DFT results

| crystal | system | theory | remark | result |
|---|---|---|---|---|
| Si0.5Ge0.5(100)-2×1 with 1 ML of Cl (one on every dimer atom) | Ru atom (bonded to 4 O) of intact adsorbed RuO4, at a coverage of 0.82/nm² | r²SCAN ΔSCF on r²SCAN+rVV10 geometries | not checked against measurements; one random arrangement of the alloy; at best metastable, as a reacted form is lower; a bond of the surface opens; less sure for a transition metal in a compound | initial-state part of BE(Ru 3d5/2) − BE(3d5/2 of Ru bonded to 4 O in RuO4 gas) -2.21 eV |
| clean Cu2O(111) slab | Ru atom (bonded to 10 C) of intact adsorbed Ru(EtCp)2, at a coverage of 0.81/nm² | r²SCAN ΔSCF on r²SCAN+rVV10 geometries | not checked against measurements; another termination may be more stable; the surface is metastable, as it has a lower form; less sure for a transition metal in a compound | initial-state part of the Ru 3d5/2 shift (relative to Ru bonded to 10 C in gaseous Ru(EtCp)2) 1.46 eV |